Q: What does r2SCAN+rVV10 give for C4H12Cl4S2Sn (P21/c)?
A: The electron effective mass me* along the b direction is 1.1 m_e, the electron effective mass m* along a direction tilted 7° from the reciprocal axis a* is 1.2 m_e and the electron effective mass at 7° from the c axis is 4.6 m_e.

Task: estimate the r2SCAN+rVV10 result for CuC4ONH7Cl (C2/m).
Answer: electron effective mass me* at 9° from the (001) normal 2.5 m_e, electron effective mass me* along the b direction 3.4 m_e and electron effective mass at 9° from the a axis 11 m_e

Task: estimate the r2SCAN+rVV10 result for NaSCN·2H2O (P-1).
Answer: effective mass of electrons at an angle of 10° to [101] 1.1 m_e, electron effective mass at 25° from the a axis 2.8 m_e and effective mass of electrons (14° from the normal to the a–c plane) 4.3 m_e

Q: What does r2SCAN+rVV10 give for C10H12Cl2N2Si (C2/c)?
A: The effective mass of electrons at an angle of 4° to [101] is 4.9 m_e, the electron effective mass me* along the b direction is 37 m_e and the effective mass of electrons at an angle of 9° to [10−1] is 46 m_e.

Q: What does r2SCAN+rVV10 give for NaYSn2Br8 (P2/m)?
A: The conduction-band effective mass along the [101] axis is 0.25 m_e, the effective mass of electrons at an angle of 4° to [10−1] is 3.0 m_e and the electron effective mass me* along the b direction is 6.0 m_e.

Q: What does r2SCAN+rVV10 give for Rb3AgSe2 (R-3c)?
A: The ab-plane effective electron mass is 0.49 m_e and the effective electron mass in the c direction is 0.25 m_e.

Q: What does r2SCAN give for CuPdP2O7 (C2)?
A: The electron effective mass me* at 24° from the (001) normal is 2.8 m_e and the electron effective mass me* along the b direction is 5.2 m_e.

Task: estimate the r2SCAN+rVV10 result for Ce2NiSiI2 (P3m1).
Answer: ab-plane effective electron mass 4.0 m_e and effective electron mass in the c direction 47 m_e

Task: estimate the r2SCAN+U+rVV10 result for CuNi2(SeO3)2Cl2 (C2/m).
Answer: electron effective mass at 4° from the c axis 13 m_e and electron effective mass me* along the b direction 34 m_e

Q: What does r2SCAN give for KO4H4F (Pbca)?
A: The electron effective mass me* along the b direction is 1.8 m_e, the effective electron mass in the c direction is 4.2 m_e and the electron effective mass along a is 6.8 m_e.

Q: What does r2SCAN+rVV10 give for Tl2LaCeSe4 (P2/m)?
A: The electron effective mass me* along the b direction is 5.8 m_e, the electron effective mass at 17° from the a axis is 8.3 m_e and the electron effective mass me* at 17° from the (001) normal is 14 m_e.

Q: What does r2SCAN give for HoTmO2(OH)2 (Pm)?
A: The electron effective mass me* along the b direction is 0.39 m_e, the me* (⊥ bc) is 0.48 m_e and the effective electron mass in the c direction is 0.54 m_e.